Calculated properties

We ran transition-state theory on optB88-vdW//r2SCAN+rVV10 on the reaction N-H* + Ru(EtCp)2 → N-Ru(EtCp)* + EtCpH (Ru(EtCp)2 = bis(ethylcyclopentadienyl)ruthenium) at a full inhibitor layer of butanoic acid (bound by nPrCOOH + NH2* → C4H7O2* + NH3; 4.3 per nm²) on amorphous Si₃N₄ surface with 4.3 NH₂ nm⁻² and 4.3 NH nm⁻² (1.16 nm² surface unit cell, gas-phase pressure of 10 Pa) (remark: not checked against measurements; from a constrained structure, not a true saddle; its edge-sharing tetrahedra may be unusually reactive; one patch of a glass that a learned potential made; the slab has a lower form; with estimated vibrations) and found that its Arrhenius parameter Ea for the rate constant from the adsorbed state at 250 °C is 6.15 eV, its log10 of the first-order rate constant for reaction of the adsorbed species, in s⁻¹, at 250 °C is -46.3 and its log10 of the probability of reaction per gas-surface collision at 250 °C is -55.3. We ran transition-state theory on optB88-vdW//r2SCAN+rVV10 on the reaction Ru(chd)(CO)3 → Ru(chd)(CO)2* + CO* (Ru(chd)(CO)3 = tricarbonyl(1,3-cyclohexadiene)ruthenium) at a full inhibitor layer of pyridine (bound by pyridine → pyridine*; 2.5 per nm²) on bare Ru(0001) (1.57 nm² cell, gas at 10 Pa) (remark: not checked against measurements; from a constrained structure, not a true saddle; the inhibitors move aside, over an unknown barrier; the rate leaves out the wait in a deeper state, so may be far too fast; the top may be a constrained point on the way into the layer; with estimated vibrations) and found that its Arrhenius parameter Ea for the rate constant from the adsorbed state at 250 °C is 1.38 eV, its log10 of the first-order rate constant for reaction of the adsorbed species, in s⁻¹, at 250 °C is -2.7, its common logarithm of the rate coefficient for the reverse process (per second) at 250 °C is -13.1 and its log10 of the probability of reaction per gas-surface collision at 250 °C is -14.3.